Computed values

Q: What does rev-vdW-DF2 give for the bond scission of adsorbed CH2CHCH that gives CHCHCH* and H* on rhodium (100) (remark: not checked against measurements)?
A: The reaction energy at infinite separation of the adsorbed species is -0.24 eV.

Task: estimate the r2SCAN+rVV10//rev-vdW-DF2 result for the reaction Al(N(CH3)2)2(Cp)* → Al(N(CH3)2)2* + (Cp)* on Al-terminated D023-ZrAl3(110) (remark: this method puts whole depositions too far uphill).
Answer: reaction energy at infinite separation of the adsorbed species -0.16 eV